## 4H-SiC, Si-vacancy-assisted migration of Si-site P, 1+ charge state
CCSD(T) embedded in RPA+ results
remark: The program warned of excitonic_instability at the lowest form or on the highest hop, so an electronic state may not be the lowest; At the highest saddle the closed shell isn't the lowest electronic state; If the spin changes on the way, to 2 unpaired electrons, the barrier in r2SCAN could be as low as 5.53 eV; If the spin changes on the way, to 2 unpaired electrons, the barrier in HSE06 could be as low as 6.24 eV; The program warned of gap_may_close; The region's orbitals weren't clearly set apart from the rest in both structures, so the two regions may not be alike; The program warned of embedding_orbital_count_uncertain and gap_may_close; this method missed its lab check
ΔE_m for migration in the (0 0 1) plane: 6.67 eV